Density: calculated and measured

ScRh3Si7 (R-3c): expt.: 5.706 g/cm³ (from lattice constants, X-ray diffraction) | calculated: r2SCAN 5.69 g/cm³
Ho6FeSb2 (P-62m): expt.: 8.928 g/cm³ (Fe2P type, powder, directly measured, not X-ray density); 9.019 g/cm³ (Fe2P type, X-ray density, powder XRD Rietveld) | calculated: r2SCAN 8.96 g/cm³; r2SCAN+rVV10 9.1 g/cm³
CsTmZnTe3 (Cmcm): expt.: 5.955 g/cm³ (orthorhombic, 153 K, calculated from X-ray cell) | calculated: r2SCAN 5.73 g/cm³; r2SCAN+rVV10 5.95 g/cm³; PBE 5.61 g/cm³
Nd3Si2S8Br (C2/c): expt.: 4.261 g/cm³ (single crystal, calculated from the X-ray cell) | calculated: r2SCAN 4.15 g/cm³; HSE06 4.15 g/cm³
Heusler Co2NbSn: expt.: 9.43 g/cm³ (AlCu2Mn type, X-ray density) | calculated: r2SCAN 9.36 g/cm³; r2SCAN+rVV10 9.45 g/cm³
MnUSe3 (Cmcm): expt.: 7.63 g/cm³ (orthorhombic, X-ray density) | calculated: r2SCAN 7.6 g/cm³
HgCl2 (Pnma): expt.: 5.44 g/cm³ (293 to 298 K); 5.4 g/cm³ (298 K); 5.42 g/cm³ (293 K) | calculated: HSE06+D3 5.134 g/cm³; rev-vdW-DF2 5.47 g/cm³; r2SCAN+D4 5.53 g/cm³; optB86b-vdW 5.53 g/cm³; r2SCAN 5.34 g/cm³
orthorhombic CaVO3: expt.: 4.291 g/cm³ (perovskite type, X-ray cell volume) | calculated: HSE06 4.31 g/cm³; r2SCAN+U+rVV10 4.32 g/cm³; PBEsol 4.42 g/cm³; r2SCAN 4.33 g/cm³; r2SCAN+U 4.29 g/cm³
NiBe (Pm-3m): expt.: 6.252 g/cm³ (X-ray density) | calculated: r2SCAN+rVV10 6.53 g/cm³; PBEsol 6.519 g/cm³; r2SCAN 6.48 g/cm³; PBE 6.317 g/cm³
IrSi3 (P63/mmc): expt.: 8.45 g/cm³ (hexagonal, AsNa3 type) | calculated: r2SCAN 7.66 g/cm³
wüstite (FeO): expt.: 5700 kg/m³, or 5.7 g/cm³ (cubic, 298 K); 5.8 g/cm³ (293 K); 5.6 g/cm³ (293 K) | calculated: PBEsol 6.221 g/cm³; r2SCAN 6.145 g/cm³; PBE 5.96 g/cm³; LDA 6.552 g/cm³
NaBO2 (R-3c): expt.: 2.46 g/cm³ (298 K); 2.464 g/cm³ (hexagonal); 2.5 g/cm³ | calculated: r2SCAN 2.54 g/cm³; r2SCAN+rVV10 2.6 g/cm³; PBEsol 2.51 g/cm³; HSE06 2.48 g/cm³